First-principles data

According to r²SCAN, ZrNbSi2 [Pmc21] has a real part ε_1 of the complex permittivity for 633 nm light of 1.4 and an imaginary part of the dielectric function at 633 nm of 19.
According to r²SCAN, triclinic Pu4PaS5 [P-1, triclinic] has a calculated minimum vertical gap between the valence and conduction bands of 0.16 eV and a calculated E_gap with SO coupling of 0.00 eV.
According to HSE06, rhombohedral USr3Rb4O8 [R-3m, rhombohedral] has a calculated minimum vertical gap between the valence and conduction bands of 2.71 eV, a calculated E_gap with SO coupling of 2.56 eV and a calculated direct band gap with SOC of 2.61 eV.
At the r²SCAN level, orthorhombic BiCu5Pd6 [Cmmm, orthorhombic] shows an average Bader volume of Pd of 16.1 Å3, an average Bader volume of Cu of 11.4 Å3 and an average Bader volume of Bi of 18.1 Å3.
At the r²SCAN level, orthorhombic Ga4Ir2ZrSc [Amm2, orthorhombic] shows an average Bader volume of Sc of 11.1 Å3, an average Bader volume of Zr of 14.4 Å3, an average Bader volume of Ir of 23.4 Å3 and an average Bader volume of Ga of 15.2 Å3.
According to r²SCAN, monoclinic NbZr2Se4 [C2/m, monoclinic] has a cell volume per atom of 22.3 Å3/atom.
According to r2SCAN+U, trigonal PuCrTlO6 [P-31c, trigonal] has an energy separation between the spin-up and spin-down valence band maxima of 1.11 eV and a CBM offset between the two spin channels of 0.67 eV.
According to r2SCAN shifted to the HSE06 gap, rhombohedral SrMg3C4O12 [R32, rhombohedral] has a static refractive index n(0) of 1.63, an electronic contribution to the dielectric constant of 2.64, a 589 nm refractive index of 1.64, a double refraction at long wavelengths of 0.165, a birefringence Δn at 589 nm of 0.173 and an Abbe no. of 72.
According to r²SCAN, SrLaAuS3 [Cmcm] has a La 5d electron count per atom (filled states) of 1.9, a La 4f electron count per atom (filled states) of 0.2, a DOS-weighted average of E − E_VBM over occupied La 4f states of -1.37 eV, an Au 5d electron count per atom (filled states) of 9.6, a DOS-weighted average of E − E_VBM over occupied Au 5d states of -3.58 eV and a S 3p electron count per atom (filled states) of 4.9.
At the r²SCAN level, orthorhombic AlGaCu2Sr [Imm2, orthorhombic] shows an avg. Bader charge (Sr) of 1.36 e, an avg. Bader charge (Cu) of -0.69 e, an avg. Bader charge (Ga) of -1.02 e and an avg. Bader charge (Al) of 1.04 e.
At the r²SCAN level, La2ScPt4Ge3 [P-4m2] shows a modulus of rigidity (G) of 24.7 GPa, an E-modulus of 69.3 GPa, a Poisson ratio (ν) of 0.41, a mass per unit volume of 10.9 g/cm3, a hydrostatic bulk modulus of 122 GPa and a universal anisotropy of 1.1.
According to r2SCAN+rVV10, TlLaZnSe3 [Cmcm] has a calculated direct band gap with SOC of 2.07 eV.
At the r2SCAN+U+rVV10 shifted to the HSE06 gap level, BiCrCl6 [C2] shows a n(589 nm, E ⊥ ab) of 2.01, a real part of the refractive index for E ∥ a at 589 nm of 2.11 and a n (E ∥ b, λ = 589 nm) of 2.12.
According to r2SCAN+U, hexagonal Cr2CuAgO4 [P-6m2, hexagonal] has a Curie–Weiss temperature of -28 K.
According to r2SCAN+rVV10, monoclinic BaCs2I4 [C2/m, monoclinic] has an average Bader volume of Cs of 41.5 Å3, an average Bader volume of Ba of 29.3 Å3 and an average Bader volume of I of 59.1 Å3.
At the r²SCAN level, monoclinic UY2Sr3N6 [C2/m, monoclinic] shows a m_h* (16° from a) of 2.9 m_0, a m_h* along b of 4.0 m_0 and a valence-band hole effective mass at an angle of 16° to the reciprocal axis c* of 4.9 m_0.